Calculated properties

crystal; space group; case; theory; remark; result
SiC; P63mc; Sc on Si's site at the threading edge (a-type) dislocation, 4H polytype, Burgers vector 1/3⟨11-20⟩, line along [0001], glide plane (1-100), lowest core structure found, one defect per 10.1 Å of line; HSE06 on r²SCAN geometries; not checked against measurements; "equilibrium charge state q at the dislocation core for EF = E_VBM + Eg/2 -1 e; lowest-formation-energy charge state in the bulk crystal, EF at midgap -1 e; charge transition level ε(0/-1) at the dislocation core, relative to the bulk VBM 1.01 eV; charge transition level ε(0/-1) in the bulk, relative to the VBM 0.44 eV"
an extra Rh atom in amorphous Al2SiO5; -; Fermi level at mid-gap; DD-PBE0 on r²SCAN geometries; "not checked against measurements; a learned potential made the glass"; energetically favoured charge state 1 e
cubic GaAs; F-43m; F interstitial at the As-core Lomer dislocation, Burgers vector 1/2⟨110⟩, line along ⟨110⟩, glide plane (001), core structure: 5/7 ring, one defect per 16.0 Å of line; HSE06 on r²SCAN geometries; "not checked against measurements; the crystal between the cell's cores is strongly sheared"; "thermodynamically stable defect charge state at the core, EF at 47% of the band gap above the VBM -1 e; most stable charge state in the bulk with the Fermi level 47% of the way up the gap -1 e; charge transition level ε(+1/-1) in the bulk, relative to the VBM 0.23 eV"
amorphous HfO2 with one added In atom; -; EF = (E_VBM + E_CBM)/2; PBEsol on r²SCAN geometries; "not checked against measurements; a learned potential made the glass"; energetically favoured charge state 3 e
an extra Au atom in amorphous Al2O3; -; Fermi level at mid-gap; r²SCAN+rVV10 on r²SCAN geometries; "not checked against measurements; a learned potential made the glass"; energetically favoured charge state 1 e
additional germanium atom in an amorphous Si-rich SiN:H matrix with 13 atomic percent hydrogen; -; EF = (E_VBM + E_CBM)/2; HSE06 on r²SCAN geometries; "not checked against measurements; the glass is a bond-switching model; no lower charge was tried"; energetically favoured charge state 0.00 e
an extra Ir atom in amorphous Zr2Al2O7; -; Fermi level at mid-gap; HSE06 on r²SCAN geometries; "not checked against measurements; a learned potential made the glass"; energetically favoured charge state 1 e
H-free amorphous silicon oxycarbide (9% C) with one extra Ag atom; -; EF = (E_VBM + E_CBM)/2; r²SCAN+rVV10 on r²SCAN geometries; "not checked against measurements; the glass is a bond-switching model"; energetically favoured charge state 1 e
amorphous La2O3 with one added Mg atom; -; EF = (E_VBM + E_CBM)/2; HSE06 on r²SCAN geometries; "not checked against measurements; a learned potential made the glass; this method may prefer other sites"; energetically favoured charge state 2 e
amorphous GeO2 with one added Ru atom; -; EF = (E_VBM + E_CBM)/2; DFT (r2SCAN); "not checked against measurements; a learned potential made the glass; a higher charge may be more stable"; energetically favoured charge state 1 e
amorphous Ta3N5 with one added Y atom; -; EF = (E_VBM + E_CBM)/2; DFT (r2SCAN); "not checked against measurements; a learned potential made the glass"; energetically favoured charge state 3 e
amorphous GeS2 with one added Co atom; -; EF = (E_VBM + E_CBM)/2; DFT (r2SCAN); "not checked against measurements; a learned potential made the glass; the guest binds to a flaw of the glass in some cells"; energetically favoured charge state 0.00 e
hexagonal AlN; P6_3mc; oxygen on the nitrogen site at the undissociated basal-plane screw dislocation, Burgers vector 1/3⟨11-20⟩, line along ⟨11-20⟩, core structure: shuffle set, in the middle of a six-membered ring, one defect per 12.4 Å of line; HSE06 on r²SCAN geometries; not checked against measurements; "equilibrium charge state q at the dislocation core for EF = E_VBM + Eg/2 1 e; lowest-formation-energy charge state in the bulk crystal, EF at midgap 1 e; charge transition level ε(+1/0) at the dislocation core, relative to the bulk VBM 3.98 eV; charge transition level ε(0/-1) at the dislocation core, relative to the bulk VBM 4.09 eV; charge transition level ε(+1/-1) in the bulk, relative to the VBM 5.15 eV"
amorphous ZrO2 with one added Y atom; -; EF = (E_VBM + E_CBM)/2; DFT (r2SCAN); "not checked against measurements; a learned potential made the glass"; energetically favoured charge state 3 e
amorphous As2Se3 with one added Co atom; -; EF = (E_VBM + E_CBM)/2; PBEsol on r²SCAN geometries; "the same calculation in r2SCAN missed its lab check; a learned potential made the glass; the guest binds to a flaw of the glass in some cells; this method may prefer other sites"; energetically favoured charge state 0.00 e
Si; Fd-3m; interstitial Be at the Lomer edge dislocation, Burgers vector 1/2⟨110⟩, line along ⟨110⟩, glide plane (001), core structure: 5/7 ring, one defect per 15.4 Å of line; HSE06 on r²SCAN geometries; "not checked against measurements; the crystal between the cell's cores is strongly sheared"; "equilibrium charge state q at the dislocation core for EF = E_VBM + Eg/2 0.00 e; lowest-formation-energy charge state in the bulk crystal, EF at midgap 1 e; charge transition level ε(+2/0) at the dislocation core, relative to the bulk VBM 0.34 eV; charge transition level ε(+2/+1) in the bulk, relative to the VBM 0.42 eV; charge transition level ε(+1/0) in the bulk, relative to the VBM 0.89 eV"
interstitial Ir in a bond-switching model of normal-density amorphous SiO2; -; EF = (E_VBM + E_CBM)/2; HSE06 on r²SCAN geometries; "not checked against measurements; the glass is a bond-switching model"; energetically favoured charge state 0.00 e
single Ta atom inserted into an organosilicate glass network (SiCOH) with a 2:3 ratio of methyl groups to Si atoms; -; EF = (E_VBM + E_CBM)/2; PBEsol on r²SCAN geometries; "not checked against measurements; the glass is a bond-switching model; a higher charge may be more stable"; energetically favoured charge state 1 e
amorphous MgAl2O4 with one added La atom; -; EF = (E_VBM + E_CBM)/2; PBEsol on r²SCAN geometries; "not checked against measurements; a learned potential made the glass"; energetically favoured charge state 3 e
single interstitial Ni atom in a-SiBCN:H with 8% H; -; EF = (E_VBM + E_CBM)/2; r²SCAN+rVV10 on r²SCAN geometries; "not checked against measurements; the glass is a bond-switching model; the guest binds to a flaw of the glass in some cells"; energetically favoured charge state 0.00 e
cubic GaP; F-43m; H interstitial at the Ga-core 30° Shockley partial dislocation, Burgers vector 1/6⟨112⟩, line along ⟨110⟩, glide plane (111), core structure: glide set, with its core atoms paired along the line, one defect per 15.4 Å of line; HSE06 on r²SCAN geometries; not checked against measurements; "equilibrium charge state q at the dislocation core for EF = E_VBM + Eg/2 1 e; lowest-formation-energy charge state in the bulk crystal, EF at midgap 1 e; charge transition level ε(+1/-1) in the bulk, relative to the VBM 1.30 eV"
single Y impurity in carbon-doped silicon oxide (SiCOH) with 25% CH2 bridging; -; EF = (E_VBM + E_CBM)/2; DD-PBE0 on r²SCAN geometries; "not checked against measurements; the glass is a bond-switching model"; energetically favoured charge state 1 e
amorphous Ge2As3Se5 with one added Mo atom; -; EF = (E_VBM + E_CBM)/2; PBEsol on r²SCAN geometries; "not checked against measurements; a learned potential made the glass; no lower charge was tried; the guest binds to a flaw of the glass in some cells; this method may prefer other sites"; energetically favoured charge state 0.00 e
an extra Rh atom in amorphous GeS2; -; Fermi level at mid-gap; DFT (r2SCAN); "not checked against measurements; a learned potential made the glass; no lower charge was tried; the guest binds to a flaw of the glass in some cells"; energetically favoured charge state -1 e